1. reaction Ru(cymene)(tmm)* → Ru(cyclo[C(C(CH3)2)CHCHC(CH3)CHCH])(tmm)* + H* on Ru(0001) precovered with 7.5 NH per nm², 1.59 nm² cell, cymene: p-cymene, tmm: trimethylenemethane: r2SCAN+rVV10//rev-vdW-DF2 (remark: the same calculation in rev-vdW-DF2 missed its lab check on clean surfaces' barriers; the layer has a lower arrangement that the search missed) forward barrier E$_{a}$,fwd, referenced to the adsorbed reactant 0.70 eV
2. reaction Al(CH3CH(CH2)CH3)(iPr-amd)* → Al(CH3CH(CH2)CH3)* + iPr-amd* on Al/Cu-terminated θ-CuAl2(101), iPr-amd: N,N'-diisopropylacetamidinate: r2SCAN+rVV10//rev-vdW-DF2 (remark: the same calculation in rev-vdW-DF2 missed its lab check; the barrier may be too low, as DFT didn't follow the whole path) forward barrier E$_{a}$,fwd, referenced to the adsorbed reactant 1.30 eV
3. NH* → H* + N* on NH-precovered Mo(321) (14.4 NH/nm²), supercell area of 1.11 nm²: r2SCAN+rVV10//rev-vdW-DF2 (remark: the same calculation in rev-vdW-DF2 missed its lab check on clean surfaces' barriers; the layer rearranges into a higher form than its reference, and a lower one may exist; the search may have missed a lower arrangement of the layer) forward barrier E$_{a}$,fwd, referenced to the adsorbed reactant 0.97 eV, E$_{TS}$ − E(separately adsorbed products) 1.49 eV, transition-state destabilisation relative to the clean surface, both energies referenced to the gas (positive = less stable) 0.92 eV
4. reaction Rh(acac)(CO)2* → Rh(CH3C(O)CHC(CH2)O)(CO)2* + H* on Rh(100), acac: acetylacetonate: optB88-vdW//rev-vdW-DF2 (remark: the same calculation in rev-vdW-DF2 missed its lab check) forward barrier E$_{a}$,fwd, referenced to the adsorbed reactant 0.53 eV, apparent activation barrier, referenced to the gas-phase reactant -3.47 eV
5. reaction Ir(cod)(Cp)* → Ir(cyclo[CCH2CH2CHCHCH2CH2CH])(Cp)* + H* on Ir(111) precovered with 7.4 O per nm², 1.61 nm² cell, cod: 1,5-cyclooctadiene: optB88-vdW//rev-vdW-DF2 (remark: the same calculation in rev-vdW-DF2 missed its lab check on clean surfaces' barriers; the barrier may be too high, as the path starts above the reactants' lowest state) forward barrier E$_{a}$,fwd, referenced to the adsorbed reactant 1.52 eV, transition-state destabilisation relative to the clean surface, both energies referenced to the gas (positive = less stable) 0.52 eV